DFT results

We ran r2SCAN on Mo<sub>15</sub>Se<sub>19</sub> in R-3c, rhombohedral and found that its real part of the dielectric constant at a wavelength of 633 nm is 12 and its imaginary permittivity ε″ at 633 nm is 8.4.
When Fe<sub>4</sub>Pt<sub>5</sub>Al in P4/mmm, tetragonal is calculated with r2SCAN, the C<sub>11</sub> is 389 GPa, the C<sub>12</sub> is 93.2 GPa, the C<sub>13</sub> is 163 GPa, the C<sub>33</sub> is 313 GPa, the C<sub>44</sub> is 101 GPa and the C<sub>66</sub> is 57.2 GPa.
When Fe<sub>3</sub>Co<sub>4</sub>Zn in P4/mmm, tetragonal is calculated with r2SCAN, the avg. Bader charge (Fe) is 0.27 e, the avg. Bader charge (Co) is -0.24 e and the avg. Bader charge (Zn) is 0.12 e.
We ran HSE06 on Na<sub>2</sub>PmErTe<sub>4</sub> in P2/m, monoclinic (remark: 4f levels left out) and found that its computed bandgap energy is 1.73 eV.
We ran r2SCAN on Hf<sub>3</sub>Pd in P4/mmm, tetragonal and found that its intensity reflection coefficient at 450 nm is 54 %, its intensity reflection coefficient at 550 nm is 61 %, its intensity reflection coefficient at 633 nm is 65 % and its intensity reflection coefficient at 650 nm is 65 %.
When Rh4IrPt3 in C2/m is calculated with r2SCAN, the resistivity–mean free path product along the worst axis is 5.47 ×10⁻¹⁶ Ω m².
When TaRu in Cmmm, orthorhombic is calculated with r2SCAN, the bare intraband plasma frequency ħω_p is 5.89 eV, the minimum unscreened plasma energy over polarizations is 5.80 eV, the energy of the lowest plasmon mode is 16.29 eV, the solar absorptance of an opaque sample is 42 %, the daylight transmittance of a 10 nm film is 17 % and the width of the hyperbolic region is 0.00 eV.
When CsGdCr2O8 in P-3m1 is calculated with r2SCAN, the largest sphere-integrated spin magnetic moment is 6.85 Bohr magnetons.
We ran r2SCAN on MnRuAs<sub>6</sub> in C2/m, monoclinic and found that its partial DOS of Mn 3d states at E<sub>F</sub> per eV and Mn atom is 0.19, its partial DOS of Ru 4d states at E<sub>F</sub> per eV and Ru atom is 0.054, its partial DOS of As 4s states at E<sub>F</sub> per eV and As atom is 0.007 and its partial DOS of As 4p states at E<sub>F</sub> per eV and As atom is 0.042.
When Sc6CuGa5 in Cmmm is calculated with r2SCAN, the interband ε<sub>2</sub> at 3 eV is 15 and the interband ε<sub>2</sub> at 5 eV is 9.0.
When La<sub>6</sub>Ge<sub>2</sub>SbTe<sub>3</sub> in C2/m, monoclinic is calculated with r²SCAN+rVV10 (remark: metallic, and in good metals electrons carry most of the heat), the B/G is 1.72, the longitudinal wave velocity is 4.09 km s⁻¹, the transverse speed of sound is 2.34 km s⁻¹, the Debye-averaged speed of sound is 2.60 km s⁻¹, the Debye temperature is 241 K and the minimum lattice thermal conductivity is 0.47 W m-1 K-1.
When Nb<sub>2</sub>V<sub>3</sub>P<sub>2</sub> in C2/m, monoclinic is calculated with r2SCAN, the resistivity–mean free path product along the worst axis is 15.2 ×10⁻¹⁶ Ω m².
When VNiIr2 in R-3m is calculated with r2SCAN, the site-resolved magnetic moment (Ni) is 0.28 Bohr magnetons.
We ran r2SCAN on Mg2Ag3Ga2 in Immm and found that its number of 4d electrons per silver atom in filled states is 9.8, its Ag 4d-band center vs. E<sub>F</sub> (occupied states) is -5.34 eV, its number of 4s electrons per gallium atom in filled states is 1.4, its Ga 4s-band center vs. E<sub>F</sub> (occupied states) is -6.40 eV, its number of 4p electrons per gallium atom in filled states is 2.7 and its Ga 4p-band center vs. E<sub>F</sub> (occupied states) is -3.22 eV.
We ran r2SCAN on Ta<sub>4</sub>Co<sub>4</sub>Si<sub>7</sub> in I4/mmm, tetragonal and found that its avg. Bader charge (Ta) is 1.07 e, its avg. Bader charge (Co) is -0.73 e and its avg. Bader charge (Si) is -0.20 e.
We ran r²SCAN+rVV10 on Pb4HgSe5 in I4/mmm and found that its onset of interband transitions is 1.00 eV, its solar absorptance of an opaque sample is 50 %, its daylight transmittance of a 10 nm film is 18 %, its width of the hyperbolic region is 0.00 eV and its mean imaginary part of the interband dielectric function from 800 to 2500 nm is 2.2.